## Ca1 Cu1 Ni1 Si2 in I-4m2
DFT-LDA results
volume per atom: 15 Å³/atom

## Be1 K4 P2 in R-3m
TASK results
computed bandgap energy: 3.4 eV

## B4 Ta1 Zr1 in P6/mmm, 1 + 1 superlattice
GGA-PBEsol results
DOS within ~0.4 eV of E_F: 0.224 states/eV per atom
free-carrier plasma energy averaged over all directions: 7.343 eV
bare in-plane plasma frequency ω_p,ab: 7.534 eV
ħω_p,c: 6.945 eV
mean ρ_0 × λ over crystal directions: 8.839 10⁻¹⁶ Ω m²
ρ_0λ within the basal plane: 8.440 10⁻¹⁶ Ω m²

## Mn1 O3 Si1 in R-3, on the lattice of MnGeO3
HSE results
lowest optical phonon frequency at Γ (imaginary shown as negative): 139.6 1/cm

## Nb3 O8 W1 in Pm-3m, +0.8% uniaxial strain along [111]
SevenNet-l3i5 (machine-learned potential) results
strain energy: 0.186 meV atom⁻¹
uniaxial stress σ (positive in tension): 0.702 GPa

## As1 Hg1 Sb1 Sn1 in I212121
GGA-PBEsol results
bulk elastic modulus: 49 GPa

## InGaSSe2 in Cc, -1.5% biaxial strain in the (010) plane
r²SCAN results
longest Ga–neighbour distance in the first coordination sphere: 2.450 Å
strain along the (010) plane normal: 0.611 %

## Ge1 Mg1 O3 in P21/m, +3.6% biaxial strain in the (001) plane, other dimensions held
HSE06+D3 results
avg. NN distance r_NN: 1.808 Å
min. O–1NN distance: 1.732 Å
longest O–neighbour distance in the first coordination sphere: 1.796 Å